DFT results

formula & space group & method & bulk elastic modulus [GPa] \\
\hline
Ra$_{2}$ZrS$_{4}$ & I4/mmm & r2SCAN meta-GGA & 58 \\